Computed values

Mo4Hf9As [P6_3/mmc]
functional: DFT-r2SCAN
DOS at the Fermi level (SOC included): 0.52 per eV per atom